Calculations on SiMe3(NHSiMe3) adsorbed on bare Mo(110) (molecularly adsorbed at 0.89 per nm²) with rev-vdW-DF2 (remark: the same calculation in r2SCAN+rVV10 missed its lab check) yield an energy of adsorption, negative when adsorption is favorable of -0.87 eV.
Calculations on atomic H adsorbed on AlN(0001), with OH on three in four of the top Al atoms and H2O on the rest (adsorbate surface density 1.00 × 10¹⁸ m⁻²) with RPBE-D3//r2SCAN+rVV10 (remark: not checked against measurements; the program warned about an electronic state; a self-trapped state could be lower; the gap nearly closes, so it's sensitive to the cell and method; the slab has an unscreened polarization field; the surface is metastable, as it has a lower form; a bond of the surface opens) yield an energy of adsorption, negative when adsorption is favorable of -0.65 eV and an energy of adsorption from half an isolated H2 molecule of 1.63 eV.
With HSE06-D3//r2SCAN+rVV10, we obtain for CHF3 adsorbed on Si(100)-(2×1), with one NH2 and one H on each dimer, and every NH2 on the same side of the row (coverage 0.85 per nm², intact) (remark: not checked against measurements) an energy of adsorption, negative when adsorption is favorable of -0.25 eV.
With RPA+rSE@PBEsol//r2SCAN+rVV10, we obtain for SiH4 on Cl- and NH-terminated β-Si3N4(0001) (6.0 and 6.0 per nm², respectively) (molecularly adsorbed at 0.67 per nm²) (remark: not checked against measurements) an energy of adsorption, negative when adsorption is favorable of -0.14 eV.
Calculations on SiCl4 adsorbed on bare α-quartz SiO2(0001), closed by siloxane bridges (coverage 0.70 per nm², intact) with RPA@PBEsol//r2SCAN+rVV10 (remark: not checked against measurements) yield an energy of adsorption, negative when adsorption is favorable of -0.25 eV.
Calculations on AlH(CH3)2 on Al-terminated RuAl(100) with r2SCAN+rVV10//rev-vdW-DF2 (remark: the same calculation in rev-vdW-DF2 missed its lab check) yield an Ead (negative = bound) of -2.23 eV and a formation energy with Al(s), CH4(g) and H2(g) as reference states of -0.28 eV.
With HSE06-D3//r2SCAN+rVV10, we obtain for AlMe2Cl adsorbed on bare monoclinic ZrO2(-111) (coverage 0.75 per nm², intact) (remark: not checked against measurements; counts from the monomer, though the vapour can be largely dimers) an energy of adsorption, negative when adsorption is favorable of -3.02 eV.
With r2SCAN+rVV10, we obtain for SiMe3(NEt2) adsorbed on hydroxylated α-Al2O3(0001), with 15.3 bridging OH per nm² (molecularly adsorbed at 0.73 per nm²) (remark: not checked against measurements) an energy of adsorption, negative when adsorption is favorable of -0.81 eV.
With RPA@PBEsol//r2SCAN+rVV10, we obtain for AlMe2Cl adsorbed on a free monolayer of WSe2 (coverage 0.66 per nm², intact) (remark: not checked against measurements; counts from the monomer, though the vapour can be largely dimers) an energy of adsorption, negative when adsorption is favorable of -0.45 eV.
With vdW-DF2, we obtain for HfCl4 adsorbed on bare tetragonal W2N(001), of the β-Mo2N type (coverage 0.68 per nm², intact) (remark: the same calculation in r2SCAN+rVV10 missed its lab check; the clean slab has a lower form in this method; the surface is metastable, as it has a lower form) an energy of adsorption, negative when adsorption is favorable of -2.94 eV.
Calculations on HCl adsorbed on GaN(0001), with H on three in four of the top Ga atoms (molecularly adsorbed at 0.95 per nm²) with RPBE-D3//r2SCAN+rVV10 (remark: not checked against measurements; the slab has an unscreened polarization field; at best metastable, as a reacted form is lower in r2SCAN+rVV10) yield an energy of adsorption, negative when adsorption is favorable of -0.15 eV.
With rev-vdW-DF2, we obtain for H2 adsorbed on Ru(0001) precovered with 2.5 chd per nm² (1.59 nm² cell, chd: 1,3-cyclohexadiene) (remark: this method missed its lab check on clean surfaces; an adsorbed state may be short-lived) an Ead (negative = bound) of -0.27 eV.
With RPBE//rev-vdW-DF2, we obtain for CH2CCO adsorbed on Rh(111) (remark: the same calculation in rev-vdW-DF2 missed its lab check) an Ead (negative = bound) of -2.06 eV and a formation energy taking CH4(g), H2O(g) and H2(g) as reference states of 4.65 eV.
Calculations on BuSH adsorbed on Co(0001), with a full layer of H in fcc hollows (molecularly adsorbed at 1.19 per nm²) with vdW-DF2 (remark: not checked against measurements) yield an energy of adsorption, negative when adsorption is favorable of -0.51 eV.
With rev-vdW-DF2//r2SCAN+rVV10, we obtain for SF6 adsorbate on 4H-SiC(0001) with a complete Si–OH termination layer (molecularly adsorbed at 1.02 per nm²) (remark: not checked against measurements; an idealized termination) an energy of adsorption, negative when adsorption is favorable of -0.17 eV.
With ωB97M-V//r2SCAN+rVV10, we obtain for HfCl4/r-SnO2(110) (clean) (molecularly adsorbed at 0.78 per nm²) (remark: not checked against measurements; partly dissociated, with a bond stretched by over 18%; depends on the slab's thickness; at best metastable, as a reacted form is lower in r2SCAN+rVV10) an energy of adsorption, negative when adsorption is favorable of -3.54 eV.
Calculations on SiH2Cl2 on an initially clean (010) face of NiSi, orthorhombic Pnma cell, shortest axis b (molecularly adsorbed at 0.89 per nm²) with rev-vdW-DF2 (remark: not checked against measurements; may include a relaxation of the slab itself; the thin slab distorts; the surface is metastable, as it has a lower form; at best metastable, as a reacted form is lower in r2SCAN+rVV10) yield an energy of adsorption, negative when adsorption is favorable of -1.35 eV.
Calculations on SiH4 on p(2×2)-O/Ir(111), 0.25 ML O in fcc hollows (molecularly adsorbed at 0.98 per nm²) with vdW-DF2 (remark: not checked against measurements; at best metastable, as a reacted form is lower in r2SCAN+rVV10) yield an energy of adsorption, negative when adsorption is favorable of -0.42 eV.
Calculations on BF3 adsorbed on bare Si0.5Ge0.5(100), with buckled dimers (p(2×2)) (coverage 0.82 per nm², intact) with HSE06-D3//r2SCAN+rVV10 (remark: the same calculation in r2SCAN+rVV10 missed its lab check; one random arrangement of the alloy; at best metastable, as a reacted form is lower in r2SCAN+rVV10) yield an energy of adsorption, negative when adsorption is favorable of -0.31 eV.
With r2SCAN+rVV10, we obtain for SiF2/hydroxylated m-HfO2(-111), OH density 2.3 nm⁻² terminal and 2.3 nm⁻² bridging (molecularly adsorbed at 0.76 per nm²) (remark: not checked against measurements) an energy of adsorption, negative when adsorption is favorable of -2.24 eV.
Calculations on cyclo[CH(CH2CH3)CH2CH2CH2CH2] adsorbed on Al/Ni-terminated NiAl(110) with RPBE//rev-vdW-DF2 (remark: the same calculation in rev-vdW-DF2 missed its lab check) yield an Ead (negative = bound) of 0.33 eV and a formation energy w.r.t. CH4(g) + H2(g) of 6.00 eV.
Calculations on BMe3 adsorbed on bare TiN(100) (molecularly adsorbed at 0.86 per nm²) with rev-vdW-DF2 (remark: the same calculation in r2SCAN+rVV10 missed its lab check) yield an energy of adsorption, negative when adsorption is favorable of -0.85 eV.
Calculations on chlorotrimethylsilane on the clean Cu(111) surface (molecularly adsorbed at 1.14 per nm²) with vdW-DF2 (remark: the same calculation in r2SCAN+rVV10 missed its lab check) yield an energy of adsorption, negative when adsorption is favorable of -0.39 eV.
With rev-vdW-DF2, we obtain for SiCl3CH3 adsorbed on Si-terminated ZrSi2(021) (axes c < a < b) (remark: this method missed its lab check) an Ead (negative = bound) of -0.40 eV and a ΔEf [CH4(g)/SiH4(g)/HCl(g)/H2(g) reference] of -2.78 eV.